When O diffusion along the Σ13 (431)[-111] symmetric tilt grain boundary in bcc Mo is calculated with RPBE (remark: the same calculation in r2SCAN missed its lab check), the relative stability of substitutional O (energy above the lowest-energy O state there) is 0.54 eV and the energy of the O interstitial relative to the lowest-energy O configuration there is 0.00 eV.